crystal & symmetry & functional & computed E$_{g}$^dir [eV] \\
\hline
BaLaGaO$_{4}$ & P2$_{1}$2$_{1}$2$_{1}$, No. 19 & HSE06 & 5.64 \\